DFT results

HSEsol run on stibivanite (Sb2VO5) in C2/c, No. 15, spins ferromagnetic finished: largest on-site spin moment = 1.052 μ_B
rev-vdW-DF2 run on α-O, +2% uniaxial strain along [010] finished: largest on-site spin moment = 0.808 μ_B
HSE06 hybrid DFT run on LiHoO2 in R-3m finished: largest on-site spin moment = 3.954 μ_B
HSE06 hybrid DFT run on Ni2P2O7 in C2/m finished: largest on-site spin moment = 1.777 μ_B